DFT results

With r2SCAN meta-GGA, we obtain for the 99Ru Mössbauer spectrum of Ba2NdO6Ru [C2/m] an isomer shift (IS) at the Ru site relative to Ru metal of 0.09 mm/s, a ruthenium nuclear quadrupole coupling e²Qq of 0.02 mm/s, a main component Vzz of the EFG tensor at Ru of 0.26 ×10²¹ V/m² and a ηQ(Ru) of 0.12. With r2SCAN meta-GGA, we obtain for the 99Ru Mössbauer spectrum of CoRuO4 [P21/c] an isomer shift (IS) at the Ru site relative to Ru metal of 0.05 mm/s, a ruthenium nuclear quadrupole coupling e²Qq of -0.41 mm/s, a main component Vzz of the EFG tensor at Ru of -5.35 ×10²¹ V/m² and a ηQ(Ru) of 0.29. Calculations on the 99Ru Mössbauer spectrum of Nb6RuZn [Pm-3] with r2SCAN meta-GGA yield an isomer shift (IS) at the Ru site relative to Ru metal of 0.18 mm/s and a ruthenium nuclear quadrupole coupling e²Qq of 0.00 mm/s. With r2SCAN+rVV10, we obtain for the 99Ru Mössbauer spectrum of Bi2La5Ru [Pnma] an isomer shift (IS) at the Ru site relative to Ru metal of 0.30 mm/s, a ruthenium nuclear quadrupole coupling e²Qq of -0.63 mm/s, a main component Vzz of the EFG tensor at Ru of -8.16 ×10²¹ V/m² and a ηQ(Ru) of 0.20. Calculations on the 99Ru Mössbauer spectrum of Cr2RhRu [Cm] with r2SCAN meta-GGA yield an isomer shift (IS) at the Ru site relative to Ru metal of 0.03 mm/s, a ruthenium nuclear quadrupole coupling e²Qq of -0.06 mm/s, a main component Vzz of the EFG tensor at Ru of -0.72 ×10²¹ V/m² and a ηQ(Ru) of 0.48. With r2SCAN meta-GGA, we obtain for the 99Ru Mössbauer spectrum of BMoRu [Pnma] an isomer shift (IS) at the Ru site relative to Ru metal of -0.05 mm/s, a ruthenium nuclear quadrupole coupling e²Qq of -0.68 mm/s, a main component Vzz of the EFG tensor at Ru of -8.75 ×10²¹ V/m² and a ηQ(Ru) of 0.39. Calculations on the 99Ru Mössbauer spectrum of Sc4RuIr [P4/mmm] with r2SCAN meta-GGA yield an isomer shift (IS) at the Ru site relative to Ru metal of 0.08 mm/s, a ruthenium nuclear quadrupole coupling e²Qq of 0.77 mm/s, a main component Vzz of the EFG tensor at Ru of 9.88 ×10²¹ V/m² and a ηQ(Ru) of 0.00. Calculations on the 99Ru Mössbauer spectrum of CoGa2Ru [P4/mmm] with r2SCAN meta-GGA yield an isomer shift (IS) at the Ru site relative to Ru metal of -0.56 mm/s, a ruthenium nuclear quadrupole coupling e²Qq of -0.14 mm/s, a main component Vzz of the EFG tensor at Ru of -1.79 ×10²¹ V/m² and a ηQ(Ru) of 0.63. With r2SCAN meta-GGA, we obtain for the 99Ru Mössbauer spectrum of AlGaPdRu [Pmmm] an isomer shift (IS) at the Ru site relative to Ru metal of -0.61 mm/s, a ruthenium nuclear quadrupole coupling e²Qq of 0.07 mm/s, a main component Vzz of the EFG tensor at Ru of 0.93 ×10²¹ V/m² and a ηQ(Ru) of 0.29. With r2SCAN meta-GGA, we obtain for the 99Ru Mössbauer spectrum of Ag3F8Ru [C222] an isomer shift (IS) at the Ru site relative to Ru metal of -0.17 mm/s, a ruthenium nuclear quadrupole coupling e²Qq of 0.74 mm/s, a main component Vzz of the EFG tensor at Ru of 9.57 ×10²¹ V/m² and a ηQ(Ru) of 0.25. With r2SCAN meta-GGA, we obtain for the 99Ru Mössbauer spectrum of FeIr2Ru [P4/mmm] an isomer shift (IS) at the Ru site relative to Ru metal of -0.13 mm/s, a ruthenium nuclear quadrupole coupling e²Qq of -0.16 mm/s, a main component Vzz of the EFG tensor at Ru of -2.11 ×10²¹ V/m² and a ηQ(Ru) of 0.00. Calculations on the 99Ru Mössbauer spectrum of Ba3CdO9Ru2 [P6_3/mmc] with r2SCAN meta-GGA yield an isomer shift (IS) at the Ru site relative to Ru metal of 0.06 mm/s, a ruthenium nuclear quadrupole coupling e²Qq of -0.01 mm/s, a main component Vzz of the EFG tensor at Ru of -0.081 ×10²¹ V/m² and a ηQ(Ru) of 0.00. Calculations on the 99Ru Mössbauer spectrum of CHoRu2Si [Cmcm] with r2SCAN meta-GGA yield an isomer shift (IS) at the Ru site relative to Ru metal of -0.11 mm/s, a ruthenium nuclear quadrupole coupling e²Qq of -0.65 mm/s, a main component Vzz of the EFG tensor at Ru of -8.44 ×10²¹ V/m² and a ηQ(Ru) of 0.49. Calculations on the 99Ru Mössbauer spectrum of NbMnRuIr [F-43m] with r2SCAN meta-GGA yield an isomer shift (IS) at the Ru site relative to Ru metal of -0.24 mm/s and a ruthenium nuclear quadrupole coupling e²Qq of 0.00 mm/s. Calculations on the 99Ru Mössbauer spectrum of MnRu3Y2 [P6_3/mmc] with r2SCAN meta-GGA yield an isomer shift (IS) at the Ru site relative to Ru metal of 0.12 mm/s, a ruthenium nuclear quadrupole coupling e²Qq of 0.20 mm/s, a main component Vzz of the EFG tensor at Ru of 2.62 ×10²¹ V/m² and a ηQ(Ru) of 0.97. With r2SCAN meta-GGA, we obtain for the 99Ru Mössbauer spectrum of TiCoRuZn [P4mm] an isomer shift (IS) at the Ru site relative to Ru metal of -0.20 mm/s, a ruthenium nuclear quadrupole coupling e²Qq of -0.06 mm/s, a main component Vzz of the EFG tensor at Ru of -0.71 ×10²¹ V/m² and a ηQ(Ru) of 0.00. With r2SCAN meta-GGA, we obtain for the 99Ru Mössbauer spectrum of Mg4RuY [Cmmm] an isomer shift (IS) at the Ru site relative to Ru metal of -0.16 mm/s, a ruthenium nuclear quadrupole coupling e²Qq of 0.24 mm/s, a main component Vzz of the EFG tensor at Ru of 3.12 ×10²¹ V/m² and a ηQ(Ru) of 0.92. With r2SCAN meta-GGA, we obtain for the 99Ru Mössbauer spectrum of IrLa4Ru [Cmmm] an isomer shift (IS) at the Ru site relative to Ru metal of 0.40 mm/s, a ruthenium nuclear quadrupole coupling e²Qq of -0.24 mm/s, a main component Vzz of the EFG tensor at Ru of -3.14 ×10²¹ V/m² and a ηQ(Ru) of 0.70. Calculations on the 99Ru Mössbauer spectrum of Mn4RuW [F-43m] with r2SCAN meta-GGA yield an isomer shift (IS) at the Ru site relative to Ru metal of -0.13 mm/s, a ruthenium nuclear quadrupole coupling e²Qq of -0.11 mm/s, a main component Vzz of the EFG tensor at Ru of -1.45 ×10²¹ V/m² and a ηQ(Ru) of 0.00. With r2SCAN meta-GGA, we obtain for the 99Ru Mössbauer spectrum of Mg3Rh2RuSn3 [P-62m] an isomer shift (IS) at the Ru site relative to Ru metal of -0.53 mm/s, a ruthenium nuclear quadrupole coupling e²Qq of 0.72 mm/s, a main component Vzz of the EFG tensor at Ru of 9.33 ×10²¹ V/m² and a ηQ(Ru) of 0.00. With r2SCAN meta-GGA, we obtain for the 99Ru Mössbauer spectrum of GeRuV2 [Ama2] an isomer shift (IS) at the Ru site relative to Ru metal of -0.24 mm/s, a ruthenium nuclear quadrupole coupling e²Qq of 0.45 mm/s, a main component Vzz of the EFG tensor at Ru of 5.76 ×10²¹ V/m² and a ηQ(Ru) of 0.23. With r2SCAN meta-GGA, we obtain for the 99Ru Mössbauer spectrum of PuRu2SiC [Cmcm] an isomer shift (IS) at the Ru site relative to Ru metal of -0.10 mm/s, a ruthenium nuclear quadrupole coupling e²Qq of -0.48 mm/s and a main component Vzz of the EFG tensor at Ru of -6.18 ×10²¹ V/m². Calculations on the 99Ru Mössbauer spectrum of Ru2Sc3Zr [P4/mmm] with r2SCAN meta-GGA yield an isomer shift (IS) at the Ru site relative to Ru metal of -0.08 mm/s, a ruthenium nuclear quadrupole coupling e²Qq of 0.21 mm/s, a main component Vzz of the EFG tensor at Ru of 2.72 ×10²¹ V/m² and a ηQ(Ru) of 0.00. With r2SCAN meta-GGA, we obtain for the 99Ru Mössbauer spectrum of TaRuAs [F-43m] an isomer shift (IS) at the Ru site relative to Ru metal of -0.19 mm/s and a ruthenium nuclear quadrupole coupling e²Qq of 0.00 mm/s. With r2SCAN meta-GGA, we obtain for the 99Ru Mössbauer spectrum of Pd4RuTi5 [P4/mmm] an isomer shift (IS) at the Ru site relative to Ru metal of 0.16 mm/s, a ruthenium nuclear quadrupole coupling e²Qq of 0.43 mm/s, a main component Vzz of the EFG tensor at Ru of 5.58 ×10²¹ V/m² and a ηQ(Ru) of 0.00. With r2SCAN meta-GGA, we obtain for the 99Ru Mössbauer spectrum of Ni5RuTi6 [C2/m] an isomer shift (IS) at the Ru site relative to Ru metal of 0.20 mm/s, a ruthenium nuclear quadrupole coupling e²Qq of -0.31 mm/s, a main component Vzz of the EFG tensor at Ru of -4.05 ×10²¹ V/m² and a ηQ(Ru) of 0.12. With r2SCAN meta-GGA, we obtain for the 99Ru Mössbauer spectrum of As2CaIrRu [I-4m2] an isomer shift (IS) at the Ru site relative to Ru metal of -0.61 mm/s, a ruthenium nuclear quadrupole coupling e²Qq of 0.03 mm/s, a main component Vzz of the EFG tensor at Ru of 0.38 ×10²¹ V/m² and a ηQ(Ru) of 0.00. With r2SCAN meta-GGA, we obtain for the 99Ru Mössbauer spectrum of CInLa2Ru [P4/mmm] an isomer shift (IS) at the Ru site relative to Ru metal of -0.11 mm/s, a ruthenium nuclear quadrupole coupling e²Qq of -1.96 mm/s, a main component Vzz of the EFG tensor at Ru of -25.3 ×10²¹ V/m² and a ηQ(Ru) of 0.00. With r2SCAN meta-GGA, we obtain for the 99Ru Mössbauer spectrum of MgNiRuSn [F-43m] an isomer shift (IS) at the Ru site relative to Ru metal of -0.61 mm/s and a ruthenium nuclear quadrupole coupling e²Qq of 0.00 mm/s. Calculations on the 99Ru Mössbauer spectrum of H8Mg2Na2Ru [Pbam] with r2SCAN meta-GGA yield an isomer shift (IS) at the Ru site relative to Ru metal of -0.19 mm/s, a ruthenium nuclear quadrupole coupling e²Qq of 0.36 mm/s, a main component Vzz of the EFG tensor at Ru of 4.67 ×10²¹ V/m² and a ηQ(Ru) of 0.41. With r2SCAN meta-GGA, we obtain for the 99Ru Mössbauer spectrum of FeMn6Ru [Cmmm] an isomer shift (IS) at the Ru site relative to Ru metal of -0.10 mm/s, a ruthenium nuclear quadrupole coupling e²Qq of -0.03 mm/s, a main component Vzz of the EFG tensor at Ru of -0.33 ×10²¹ V/m² and a ηQ(Ru) of 0.75. With r2SCAN meta-GGA, we obtain for the 99Ru Mössbauer spectrum of AsMg2Ru2 [P4/mbm] an isomer shift (IS) at the Ru site relative to Ru metal of -0.39 mm/s, a ruthenium nuclear quadrupole coupling e²Qq of -0.14 mm/s, a main component Vzz of the EFG tensor at Ru of -1.77 ×10²¹ V/m² and a ηQ(Ru) of 0.41.